Simulation summary

Task: estimate the DFT-r2SCAN result for tetragonal calcium metatantalate (P42/mnm, #136).
Answer: average electron effective mass 2.12 m0

Q: What does MS2 give for MgCdGa2Al2O8 (Imm2) (+2% uniaxial strain along [100], other dimensions held)?
A: The average electron effective mass is 0.28 m0.

Task: estimate the DFT-PBEsol result for rhombohedral AgBiSeTe (R3m, #160) (ε_biax = +2.4% in the (11-20) plane, all other strains zero) (remark: doubtful: the k-points may have missed a band edge, or a crossing of bands).
Answer: average electron effective mass 0.39 m0

Task: estimate the DFT-PBE result for monoclinic Sn2GeSi3N8 (C2, #5) (-0.8% equibiaxial strain in (001)).
Answer: average electron effective mass 0.28 m0

Task: estimate the DFT-PBE result for tetragonal Na2HgI4 (I-4, #82) (+1% equibiaxial strain in (001)).
Answer: average electron effective mass 0.64 m0

Q: What does GLLB-SC give for orthorhombic ordered InCl0.5I0.5 (Amm2, #38)?
A: The average electron effective mass is 0.30 m0.

Task: estimate the LDA (VWN) result for trigonal ordered Sc0.5Ga0.5N (P3m1, #156).
Answer: average electron effective mass 0.22 m0

Q: What does optB86b-vdW give for orthorhombic CdInAlO4 (Imma, #74)?
A: The average electron effective mass is 0.21 m0.

Q: What does DFT-PBEsol give for trigonal ordered ZnSe0.75Te0.25 (P3m1, #156)?
A: The average electron effective mass is 0.09 m0.

Task: estimate the DFT-PBE result for monoclinic SnGeSi10 (Cm, #8) (remark: doubtful).
Answer: average electron effective mass 0.31 m0

Task: estimate the DFT-r2SCAN result for YSc3InN5 (Cm) (+3.6% uniaxial strain along [010], other dimensions held).
Answer: average electron effective mass 0.42 m0

Q: What does DFT-PBEsol give for monoclinic ordered Si0.5Ge2.5N4 (Pm, #6) (-2% equibiaxial strain in (010))?
A: The average electron effective mass is 0.31 m0.

Task: estimate the DFT-PBE result for rhombohedral Y2Ni2BiSb (R3m, #160) (remark: doubtful: the gap is so narrow that the bands may be inverted).
Answer: average electron effective mass 0.75 m0

Q: What does DFT-PBE give for monoclinic Al2B3N3P2 (Cm, #8) (under 10 GPa pressure) (remark: doubtful)?
A: The average electron effective mass is 0.48 m0.

Task: estimate the DFT-r2SCAN result for InGaAlP3 (Cm) (-4.5% uniaxial strain along [010], other dimensions held).
Answer: average electron effective mass 0.33 m0

Q: What does vdW-DF2 give for GaAl2BAs4 (P3m1) (remark: doubtful: the gap is so narrow that the bands may be inverted)?
A: The average electron effective mass is 0.09 m0.

Task: estimate the DFT-r2SCAN result for tetragonal Ba3SrZr2Pb2O12 (I4mm, #107).
Answer: average electron effective mass 0.23 m0

Q: What does DFT-PBEsol give for tetragonal BaSrHfSnO6 (P42/mmc, #131)?
A: The average electron effective mass is 0.34 m0.

Task: estimate the DFT (LDA) result for Mg2CdO3 (P-3m1) (on the lattice of Mg2ZnO3).
Answer: average electron effective mass 0.33 m0

Q: What does DFT-r2SCAN give for triclinic Y2Ga2AlInN6 (P1, #1)?
A: The average electron effective mass is 0.36 m0.

Task: estimate the WC result for CsPbF3 (Pm-3m) (on the lattice of CsCaF3).
Answer: average electron effective mass 0.30 m0

Q: What does PBE+D3(BJ) give for CsHSO4 (P21/c) (-1.5% biaxial strain in the (100) plane)?
A: The average electron effective mass is 0.48 m0.

Q: What does DFT-PBE give for hexagonal ordered Sn0.5Si0.5O2 (P63, #173)?
A: The average electron effective mass is 0.59 m0.

Q: What does DFT-PBE give for sibirskite (CaHBO3)?
A: The average electron effective mass is 0.52 m0.